PET-MAD-S 1.6 (machine-learned potential) predicts that Ta3NbRu4 (I4/mmm, No. 139) (+0.8% uniaxial strain along [110]) has a strain energy of 0.526 meV per atom and a σ_uniaxial (tensile > 0) of 1.292 GPa.
PBEsol gives LaPS (Pnma, No. 62) (-1.5% uniaxial strain along [100]) a strain energy of 2.307 meV per atom and a σ_uniaxial (tensile > 0) of -2.194 GPa.